Q: What does transition-state theory on RPBE with r²SCAN+rVV10's prefactor give for a single Cr atom adsorbed at the B step edge (triangular microfacet) of Ag(111) (remark: the same calculation in r2SCAN+rVV10 missed its lab check on barriers; the prefactor is assumed, and may be tenfold off)?
A: The interlayer mass-transport rate per path, exchange mechanism, downward, at 25 °C is 2.7e+10 s⁻¹ and the interlayer mass-transport rate per path, exchange mechanism, downward, at 100 °C is 6.2e+10 s⁻¹.